First-principles data

Crystal	Space group	Case	Functional	Result
half-Heusler LiGaSi	-	-	AMSET without the carriers' screening of phonons (r²SCAN's bands fitted to HSE06's, with spin-orbit coupling)	mobility of electrons at 600 K by AMSET 293 cm²/(V s); peak power factor with electrons at 600 K by AMSET 76.6 μW/(cm K²); Seebeck coefficient with 10¹⁹ electrons per cm³ at 600 K by AMSET -368 μV/K; peak figure of merit with electrons at 600 K for an assumed lattice 2.04; mobility of electrons at 600 K by AMSET along the second-best axis 293 cm²/(V s); rate at which polar phonons scatter electrons in the pure crystal at 600 K 12.9 per ps
rhombohedral HgZnSeS	R3m	-	AMSET without the carriers' screening of phonons (r²SCAN's bands fitted to HSE06's, with spin-orbit coupling)	mobility of electrons at 600 K by AMSET 151 cm²/(V s); peak power factor with electrons at 600 K by AMSET 3.5 μW/(cm K²); Seebeck coefficient with 10¹⁹ electrons per cm³ at 600 K by AMSET -135 μV/K; peak figure of merit with electrons at 600 K for an assumed lattice 0.18; mobility of electrons at 600 K by AMSET along the second-best axis 150 cm²/(V s); rate at which polar phonons scatter electrons in the pure crystal at 600 K 89.5 per ps
monoclinic Ag2In2SeS3	C2	-	AMSET without the carriers' screening of phonons (r²SCAN's bands fitted to HSE06's, with spin-orbit coupling)	mobility of electrons at 600 K by AMSET 130 cm²/(V s); peak power factor with electrons at 600 K by AMSET 4.5 μW/(cm K²); Seebeck coefficient with 10¹⁹ electrons per cm³ at 600 K by AMSET -168 μV/K; peak figure of merit with electrons at 600 K for an assumed lattice 0.22; mobility of electrons at 600 K by AMSET along the second-best axis 131 cm²/(V s); rate at which polar phonons scatter electrons in the pure crystal at 600 K 72.0 per ps
Cu2Ga2TeSe3	C2	-	AMSET without the carriers' screening of phonons (r²SCAN's bands fitted to HSE06's, with spin-orbit coupling)	mobility of electrons at 600 K by AMSET 489 cm²/(V s); Seebeck coefficient with 10¹⁹ electrons per cm³ at 600 K by AMSET -142 μV/K; mobility of electrons at 600 K by AMSET along the second-best axis 500 cm²/(V s); rate at which polar phonons scatter electrons in the pure crystal at 600 K 24.4 per ps; share of polar phonons in the pure crystal's scattering of electrons at 600 K 93 %; conductivity with 10¹⁹ electrons per cm³ at 600 K by AMSET 439 S/cm
monoclinic BiScSe3	P21/m	-	AMSET without the carriers' screening of phonons (r²SCAN's bands fitted to HSE06's, with spin-orbit coupling)	mobility of electrons at 600 K by AMSET 14 cm²/(V s); peak power factor with electrons at 600 K by AMSET 3.6 μW/(cm K²); Seebeck coefficient with 10¹⁹ electrons per cm³ at 600 K by AMSET -319 μV/K; peak figure of merit with electrons at 600 K for an assumed lattice 0.19; mobility of electrons at 600 K by AMSET along the second-best axis 18 cm²/(V s); rate at which polar phonons scatter electrons in the pure crystal at 600 K 225.4 per ps
chalcopyrite copper aluminum disulfide	-	temperature: 600, carriers: electrons, doping: 19	AMSET, without screening, in r²SCAN with spin-orbit coupling	mobility of electrons at 600 K by AMSET 56 cm²/(V s); Seebeck coefficient with 10¹⁹ electrons per cm³ at 600 K by AMSET -357 μV/K; peak power factor with electrons at 600 K by AMSET 22.3 μW/(cm K²)
rhombohedral CsNaGa2H8	R-3	-	AMSET without the carriers' screening of phonons (r²SCAN's bands fitted to HSE06's, with spin-orbit coupling)	mobility of electrons at 600 K by AMSET 4 cm²/(V s); peak power factor with electrons at 600 K by AMSET 4.0 μW/(cm K²); Seebeck coefficient with 10¹⁹ electrons per cm³ at 600 K by AMSET -439 μV/K; peak figure of merit with electrons at 600 K for an assumed lattice 0.20; mobility of electrons at 600 K by AMSET along the second-best axis 4 cm²/(V s); rate at which polar phonons scatter electrons in the pure crystal at 600 K 735.2 per ps
rhombohedral Zn3BeS4	R3m	-	AMSET without the carriers' screening of phonons (r²SCAN's bands fitted to HSE06's, with spin-orbit coupling)	mobility of electrons at 600 K by AMSET 64 cm²/(V s); peak power factor with electrons at 600 K by AMSET 11.7 μW/(cm K²); Seebeck coefficient with 10¹⁹ electrons per cm³ at 600 K by AMSET -259 μV/K; peak figure of merit with electrons at 600 K for an assumed lattice 0.37; mobility of electrons at 600 K by AMSET along the second-best axis 66 cm²/(V s); rate at which polar phonons scatter electrons in the pure crystal at 600 K 93.8 per ps